Calculated properties

Rb2CsKAg4Te4 [C2/m] was studied in PET-OMAD-S (machine-learned potential), where its bulk elastic modulus equals 25 GPa.